Calculated properties

compound & system & functional & remark & result \\
\hline
Q³ α-cristobalite SiO$_{2}$(101) surface (4.9 SiOH nm⁻²) & band of the bend of OH bonded to Hf and Si (one mode per cell) at the reacting site after the step O-H* + HfI4 → O-HfI3* + HI, 1.6 nm² per periodic cell & HSE06-D3(BJ) & not checked against measurements; the product may have lower forms & IR intensity per cell with the field normal to the surface 140 km/mol \\
clean Si(001)-2×1 & band of the antisymmetric Ge-Si stretch of Si bonded to two Cl and two Ge (mixed with the skeletal bend at Si bonded to two Cl and two Ge; one mode per cell) at the reacting site after the step SiCl2(g) → SiCl2* (at neighbouring atoms of two dimers in one row (bare Ge and bare Ge)), 2.4 nm² cell & PBEsol & not checked against measurements; the product may have lower forms & IR intensity per cell with the field normal to the surface 0.3 km/mol \\
OH-terminated amorphous InGaZnO$_{4}$ (6.9 OH nm⁻²) & band of the Al-O stretch of OH bonded to Al and Zn (mixed with the Al-O stretch of OH bonded to Al and In; one mode per cell) at the reacting site after the step O-AlCl2* + H2O → O-AlCl(OH)* + HCl (earlier: AlCl3 monomer binds at O-H and loses Cl as HCl), 1.2 nm² per periodic cell & rev-vdW-DF2 & not checked against measurements; one small patch, and a learned potential made the glass; the product may have lower forms & IR intensity per cell with the field normal to the surface 42 km/mol \\
Mo(110) (clean) & band of the antisymmetric Mo-N stretch of N bonded to two C and two Mo (mixed with the skeletal bend at N bonded to two C and two Mo; one mode per cell) at the reacting site before the step NMe2* → NMe* + CH3* (earlier: NMe2 is adsorbed alone), 1.1 nm² per periodic cell & rev-vdW-DF2 & not checked against measurements & IR intensity per cell with the field normal to the surface 0.0 km/mol \\
Ru(0001) (clean) & band of the antisymmetric C-H stretch of CH3 bonded to three Ru (one mode per cell) at the reacting site before the step Me* + H* → CH4 (earlier: CH4 dissociates at a bond to H), 1.0 nm² per periodic cell & PBEsol & not checked against measurements & IR intensity per cell with the field normal to the surface 0.0 km/mol \\
amorphous Si$_{3}$N$_{4}$ slab bearing 4.3 NH$_{2}$ and 4.3 NH per square nanometer of surface & band of the Si-N stretch of NH2 bonded to Si (mixed with the motion of the slab's own bonds; the higher in wavenumber of 2 such; 4 modes per cell) at the reacting site before the step N-H* + SiMe3(NMe2) → N-SiMe3* + HNMe2, 1.2 nm² per periodic cell & PBEsol & not checked against measurements; one small patch, and a learned potential made the glass; rough, from few k-points & total in-plane IR intensity per cell (both components added) 220 km/mol \\